DFT results

Si4C3Ge in R3m by rVV10 → cell volume per atom 13.9 Å3/atom